Cs2LiScCl6 (Fm-3m), at 1 GPa; HSE12s; calculated smallest direct gap 5.677 eV